Crystal & Symmetry & System & Method & Calculated E$_{gap}$ [eV] \\
\hline
IrSbP & P21/c & (010) surface, 9.3 Å film & HSE06 hybrid DFT & 0.0 \\